monoclinic antimony selenide iodide (SbSeI) (P2_1/c), point defect S_I, 1 in 12
functional: SevenNet-0+D3(BJ) (machine-learned potential)
substitutional energy: 0.88 eV

monoclinic In5Ga2P4As3 (Cm), point defect Si_P (site 3 of 4), 1 in 12
functional: r²SCAN
substitutional energy: 1.87 eV

orthorhombic Ba3Sr4O7 (Immm), point defect Pb_Sr (site 2 of 2), 1 in 8
functional: r²SCAN+SOC
substitutional energy: 3.76 eV

monoclinic Cd6SSe2Te3 (Cm), point defect Hg_Cd (site 5 of 6), 1 in 18
functional: PBEsol+D3(BJ)
remark: doubtful: it includes the strain energy of another functional's geometry
substitutional energy: 0.62 eV

tetragonal Rh4NiZnIn2 (P4/mmm), point defect Ag_Zn, 1 in 4
functional: PET-OMat-S (machine-learned potential)
substitutional energy: 1.32 eV

LuScS2Br2, point defect Se_Br (next to 2 Lu) in a sheet, 1 in 12
functional: HSE06
substitutional energy: 2.40 eV

chalcopyrite zinc tin diphosphide, point defect Se_Sn, 1 in 10
functional: OFR2
remark: doubtful: it includes the strain energy of another functional's geometry
substitutional energy: 2.30 eV

trigonal GeSi5C5Sn (P3), point defect As_C (site 2 of 3), 1 in 30
functional: r²SCAN
substitutional energy: 2.73 eV

tetragonal Ba4AgIn (P4/mmm), point defect Cd_Ag, 1 in 4
functional: PET-OMAD-S (machine-learned potential)
substitutional energy: -0.25 eV

monoclinic YRh2NiB (P2/m), point defect Cu_Ni, 1 in 6
functional: GGA-PBEsol
substitutional energy: 0.82 eV

YCu3Ga2 (P63/mmc), Si substituting for Ga, 1 in 12
functional: LDA
remark: doubtful: it includes the strain energy of another functional's geometry
substitutional energy: -0.40 eV

orthorhombic CrPt5 (Amm2), point defect Mo_Cr, 1 in 6
functional: PET-OMat-S (machine-learned potential)
substitutional energy: -0.57 eV

rhombohedral PdPt2Sb2 (R-3m), point defect Si_Sb, 1 in 14
functional: PET-OMAD-S (machine-learned potential)
substitutional energy: -0.46 eV

6R-calcium disilicide (R-3m), point defect Sr_Ca, 1 in 8
functional: GGA-PBEsol
substitutional energy: 0.14 eV

orthorhombic Y7Co2Te2 (Imm2), point defect Se_Te (8-fold site), 1 in 6
functional: HSE06
substitutional energy: -0.54 eV

La2IrAu3Ga4 (C222), Cu substituting for Au (5-fold site), 1 in 9
functional: GGA-PBEsol
substitutional energy: 0.62 eV

rhombohedral Ca2PtSi (R3m), point defect Au_Pt, 1 in 7
functional: BEEF-vdW
remark: doubtful: it includes the strain energy of another functional's geometry
substitutional energy: 0.97 eV

cubic magnesium dioxide, point defect Ca_Mg, 1 in 16
functional: MACE-MPA-0 (machine-learned potential)
substitutional energy: -0.52 eV

trigonal Hf6NiTe2 (P31m), point defect Br_Te, 1 in 6
functional: r²SCAN
substitutional energy: 1.81 eV

Rh4Ge3Si (Pm), Al substituting for Ge (site 3 of 3), 1 in 12
functional: MACE-MPA-0 (machine-learned potential)
substitutional energy: -0.54 eV

KEuPdO3 (C2/m), Sr substituting for Eu, 1 in 6
functional: GGA-PBEsol
substitutional energy: 1.30 eV

trigonal RbSe (P31m), point defect Bi_Se (site 2 of 2), 1 in 18
functional: MACE-MPA-0 (machine-learned potential)
substitutional energy: 1.55 eV

tetragonal ZrVAg (P4/nmm), point defect Mo_V, 1 in 8
functional: GGA-PBEsol
substitutional energy: -0.22 eV

tetragonal TiRuIrSn (I-4m2), point defect Bi_Sn, 1 in 8
functional: r²SCAN
substitutional energy: 1.76 eV